Calculated properties

[PBEsol] monoclinic HfSn3O8 in Pm: static dielectric constant ε_0 = 10.2
[r2SCAN] tetragonal BeAg2TiSe4 in I-42m (remark: doubtful): static dielectric constant ε_0 = 12.2
[PBEsol] MgSbSe2I in C2/m: static dielectric constant ε_0 = 27.8
[r2SCAN] Ga2STe2 in Imm2: static dielectric constant ε_0 = 11.1
[PBEsol] cubic KNaRbIrH6 in F-43m (remark: doubtful: two programs disagree under PBEsol): static dielectric constant ε_0 = 19.5
[PBEsol] Ta2O5 in Cmmm, +4.5% shear strain between [001] and [100] (remark: doubtful): static dielectric constant ε_0 = 149.0; vs experimental value: unstrained Ta2O5 (amorphous): static permittivity = 25
[PBEsol] scheelite-type LuVO4 in I41/a: static dielectric constant ε_0 = 16.9
[r2SCAN] BeZn2CdSeTe3 in Pm, at 4 GPa: static dielectric constant ε_0 = 9.5
[PBEsol] orthorhombic MgZnTe2 in Pmc21, -2.4% isotropic strain within the (100) plane: static dielectric constant ε_0 = 9.4
[r2SCAN] trigonal MgZn5S4Se2 in P3m1, +2% (0001) biaxial strain, out-of-plane dimension fixed: static dielectric constant ε_0 = 9.0
[r2SCAN] monoclinic La2HfZrO7 in Cm, at 10 GPa: static dielectric constant ε_0 = 24.0
[r2SCAN] NaLa2TaO6 in P21/c, -2.4% biaxial strain in the (010) plane, other dimensions held: static dielectric constant ε_0 = 22.2
[PBEsol] InAlO3 in P21/m: static dielectric constant ε_0 = 8.6
[r2SCAN] monoclinic FrCs2I3Br6 in C2/m: static dielectric constant ε_0 = 8.0
[PBEsol] tetragonal CdZn3S4 in P-4m2: static dielectric constant ε_0 = 9.3
[r2SCAN+D3(BJ)] monoclinic Ba2V2O7 in C2/m: static dielectric constant ε_0 = 9.5; vs experimental value: Ba2V2O7 (P-1): static permittivity = 7 (ceramic, at microwave frequency)
[r2SCAN] trigonal Sr3Al2MoO9 in P-3m1: static dielectric constant ε_0 = 25.4
[PBEsol] tetragonal K2MgCdP2 in P-4m2 (remark: doubtful): static dielectric constant ε_0 = 13.2
[r2SCAN] orthorhombic BeZn3Se2Te2 in Pmm2: static dielectric constant ε_0 = 9.8
[r2SCAN] trigonal CdZn5S4Se2 in P3m1, at 0.5 GPa: static dielectric constant ε_0 = 8.9
[PBEsol] rhombohedral Mg2LaBiO6 in R-3: static dielectric constant ε_0 = 17.2
[r2SCAN] orthorhombic Ag2AlF5 in Immm: static dielectric constant ε_0 = 6.8
[r2SCAN] monoclinic Sr2HfPtO6 in C2/m: static dielectric constant ε_0 = 18.2
[r2SCAN] monoclinic Sr4SeS5 in Cm: static dielectric constant ε_0 = 18.3